Calculated properties

PBE+D3(BJ) predicts that ZrPCl (P3m1, no. 156) has a mean electron mass of 1.15 electron masses.